According to PBE0, N on O's site next to a vacancy of O in α-Al2O3 in R-3c has a binding energy (positive if they attract) (N_O(+2) + v_O(+2) → N_O–v_O(+4)) of -0.21 eV, a binding energy (positive if they attract) (N_O(+1) + v_O(+2) → N_O–v_O(+3)) of 0.18 eV, a binding energy (positive if they attract) (N_O(0) + v_O(+2) → N_O–v_O(+2)) of 0.43 eV, a binding energy (positive if they attract) (N_O(-1) + v_O(+2) → N_O–v_O(+1)) of 1.47 eV, a binding energy (positive if they attract) (N_O(-1) + v_O(+1) → N_O–v_O(0)) of 0.84 eV and a binding energy (positive if they attract) (N_O(-1) + v_O(0) → N_O–v_O(-1)) of 0.24 eV.
At the PBE0 level, a complex of a substitutional indium impurity at the zinc site and a substitutional sulfur impurity at the oxygen site in wurtzite zinc(II) oxide shows a binding energy (positive if they attract) (In_Zn(+1) + S_O(0) → In_Zn–S_O(+1)) of -0.10 eV.
According to r²SCAN, Be on Ga's site next to C on O's site in β-Ga2O3 in C2/m has a binding energy (positive if they attract) (Be_Ga(-1) + C_O(+4) → Be_Ga–C_O(+3)) of 2.35 eV, a binding energy (positive if they attract) (Be_Ga(-1) + C_O(0) → Be_Ga–C_O(-1)) of -0.74 eV and a binding energy (positive if they attract) (Be_Ga(-1) + C_O(-1) → Be_Ga–C_O(-2)) of -1.24 eV.
According to HSE, a complex of a substitutional magnesium impurity at the hafnium site and a substitutional tantalum impurity at the hafnium site in baddeleyite-type hafnia has a binding energy (positive if they attract) (Mg_Hf(-2) + Ta_Hf(+1) → Mg_Hf–Ta_Hf(-1)) of 0.60 eV, a binding energy (positive if they attract) (Mg_Hf(-2) + Ta_Hf(0) → Mg_Hf–Ta_Hf(-2)) of 0.12 eV and a binding energy (positive if they attract) (Mg_Hf(-2) + Ta_Hf(-1) → Mg_Hf–Ta_Hf(-3)) of -0.32 eV.
At the PBE0 level, a complex of a substitutional phosphorus impurity at the silicon site and an interstitial hydrogen atom in disilicon dinitride oxide (Si₂N₂O) in Cmc2₁ (remark: P_Si–H_i(+2) is lower with its parts further apart) shows a binding energy (positive if they attract) (P_Si(+1) + H_i(+1) → P_Si–H_i(+2)) of -0.97 eV.
At the r²SCAN level, a complex of a substitutional arsenic impurity at the silicon site and a substitutional gallium impurity at the silicon site in alpha-quartz silicon dioxide in P3₂21 shows a binding energy (positive if they attract) (As_Si(+1) + Ga_Si(0) → As_Si–Ga_Si(+1)) of 0.54 eV, a binding energy (positive if they attract) (As_Si(+1) + Ga_Si(-1) → As_Si–Ga_Si(0)) of 1.37 eV and a binding energy (positive if they attract) (As_Si(-1) + Ga_Si(-1) → As_Si–Ga_Si(-2)) of -0.82 eV.
According to HSE, N on O's site next to a vacancy of Sc in cubic Sc2O3 in Ia-3 (remark: the host may rearrange around v_Sc(+2); a lower state of v_Sc(+2) may be missing) has a binding energy (positive if they attract) (Fermi level at the host's own trapped hole's level) of 3.81 eV.
According to HSE, a complex of a substitutional magnesium impurity at the zirconium site and an interstitial hydrogen atom in monoclinic zirconium dioxide in P2₁/c (remark: the host may rearrange around Mg_Zr–H_i(+1)) has a binding energy (positive if they attract) (Mg_Zr(0) + H_i(+1) → Mg_Zr–H_i(+1)) of 0.43 eV.
At the HSE level, a complex of a vacant nitrogen site and an interstitial hydrogen atom in boron nitride (BN) in F-43m (remark: v_N–H_i(-1) can rearrange into a lower defect; v_N–H_i can rearrange into a lower defect; v_N can rearrange into a lower defect) shows a binding energy (positive if they attract) (v_N(0) + H_i(-1) → v_N–H_i(-1)) of 4.13 eV.
At the r²SCAN level, a complex of a substitutional carbon impurity at the silicon site and a substitutional gallium impurity at the silicon site in zinc-blende SiGe (atomically ordered alloy) (remark: C_Si–Ga_Si(-1) can rearrange into a lower defect; C_Si(0) can rearrange into a lower defect) shows a binding energy (positive if they attract) (C_Si(0) + Ga_Si(-1) → C_Si–Ga_Si(-1)) of 0.04 eV.
At the HSE level, Sc on Ga's site next to a vacancy of N in wurtzite GaN in P63mc shows a binding energy (positive if they attract) (Fermi level at the valence band's top) of -0.10 eV, a binding energy (positive if they attract) (Fermi level at mid-gap) of 0.10 eV, a binding energy (positive if they attract) (Fermi level at the conduction band's bottom) of 0.61 eV and a binding energy (positive if they attract) (between neutral defects) of 0.51 eV.
At the HSE level, a complex of a substitutional silver impurity at the cadmium site and a vacant tellurium site in zinc-blende cadmium telluride in F-43m shows a binding energy (positive if they attract) (Ag_Cd(-1) + v_Te(+2) → Ag_Cd–v_Te(+1)) of 0.82 eV and a binding energy (positive if they attract) (Ag_Cd(-1) + v_Te(0) → Ag_Cd–v_Te(-1)) of 0.35 eV.